Calculated properties

homogeneous gas-phase protolytic reaction between ScClF2 and HF producing ScF3 and HCl / collision-limit rate theory on PBE0-D3(BJ)//ωB97X-D3(BJ) (remark: the same calculation in ωB97M-V missed its lab check on rates; no saddle was found, and the real rate may be far lower) / upper limit to log₁₀ k at 100 °C (high-pressure limit, k in cm³ molecule⁻¹ s⁻¹): -9.3 / upper limit to log₁₀ k at 200 °C (high-pressure limit, k in cm³ molecule⁻¹ s⁻¹): -9.3 / upper limit to log₁₀ k at 300 °C (high-pressure limit, k in cm³ molecule⁻¹ s⁻¹): -9.3 / upper limit to log₁₀ k at 400 °C (high-pressure limit, k in cm³ molecule⁻¹ s⁻¹): -9.3
ligand redistribution AlH(CH3)Cl(g) + BH3(g) → AlH2Cl(g) + BH2CH3(g) / collision-limit rate theory on CCSD(T)//ωB97X-D3(BJ) (remark: not checked against measurements; no saddle was found, and the real rate may be far lower; the pair may be trapped as a complex) / upper limit to log₁₀ k at 100 °C (high-pressure limit, k in cm³ molecule⁻¹ s⁻¹): -9.3 / upper limit to log₁₀ k at 200 °C (high-pressure limit, k in cm³ molecule⁻¹ s⁻¹): -9.2 / upper limit to log₁₀ k at 300 °C (high-pressure limit, k in cm³ molecule⁻¹ s⁻¹): -9.2 / upper limit to log₁₀ k at 400 °C (high-pressure limit, k in cm³ molecule⁻¹ s⁻¹): -9.2